Computed values

| Crystal | Symmetry | System | Theory | Remark | net magnetic moment μ [Bohr magnetons per atom] | expt. |
|---|---|---|---|---|---|---|
| V2Sn3S3Se7 | P3m1 | on the lattice of V2Pt3S3Se7 | rev-vdW-DF2 | - | 0.16 | - |
| alpha-nickel molybdate | - | (001) biaxial strain, ε∥ = +2.4%, ε⊥ = 0 | PBEsol | - | 0.33 | - |
| vanadium tin selenide VSn2Se6 | C2/m, monoclinic | - | rev-vdW-DF2 | - | 0.08 | - |
| MnFeGe2 | P4/mmm | - | OFR2 | doubtful | 0.19 | - |
| titanium aluminum nitride TiAl3N4 | Pm-3m, cubic | with the lattice vectors of Al3InN4 | r2SCAN | - | 0.04 | - |
| Nb2Fe3Al | P4/mmm | - | PBEsol | - | 0.17 | - |
| niobium manganese selenide NbMnSe5 | P2_1/m, monoclinic | - | rVV10 | not the ground state | 0.51 | - |
| β-manganese monoboride | - | (010) biaxial strain, ε∥ = +1.5%, ε⊥ = 0 | r2SCAN-L | - | 1.01 | unstrained MnB (Pnma): saturation moment per atom 0.96 μB (0 K) |
| Co7Ni2Cu intermetallic | P3m1, trigonal | - | PBEsol | - | 1.22 | - |
| Co2Ag3Ni3 intermetallic | Amm2, orthorhombic | - | HSE06 | - | 0.79 | - |
| Mo2VSe2Te4 | P3m1, trigonal | ε_biax = +2% in the (0001) plane | HSE06 | - | 0.12 | - |
| strontium manganese zinc phosphide SrMnZnP | P4/nmm, tetragonal | - | r2SCAN | - | 0.51 | - |
| Co5Fe intermetallic | Cmmm, orthorhombic | with the lattice vectors of Cu5Fe | r2SCAN+rVV10 | - | 2.01 | - |
| PdCr2Te4 | C2/m | - | r2SCAN | not the ground state | 0.88 | - |
| L10 FeNi2Ga | I4/mmm | - | v2-sregTM | - | 0.84 | FeNi2Ga (orthorhombic martensite): saturation moment per atom 0.792 μB (5 K) |
| barium hafnium iron oxide Ba2HfFeO6 | Fm-3m, cubic | - | LDA | - | 0.20 | - |
| triiron boride | I-42m, tetragonal | (001) biaxial strain, ε∥ = +3%, ε⊥ = 0 | PBEsol | - | 1.41 | - |
| CrPd3 intermetallic | I4/mmm, tetragonal | ε_biax = -1.6% in the (001) plane | r2SCAN | - | 0.86 | - |
| Fe3CoMn2 | C2/m | - | PBEsol | doubtful | 0.17 | - |
| CrFe5Al4 intermetallic | P4/mmm, tetragonal | - | LDA | - | 0.13 | - |
| PtCo5Ni4 intermetallic | P3m1, trigonal | - | TM | - | 1.13 | - |
| CoCu3 | I4/mmm | - | HISS | - | 0.48 | - |
| Fe3Co3Pd2 | Fmmm | - | r2SCAN | doubtful: it relaxed to a cell whose proportions differ from the given one's by over 8% | 1.91 | - |
| CaLaFe4Ge4 | P4/mmm | - | r2SCAN | - | 1.08 | - |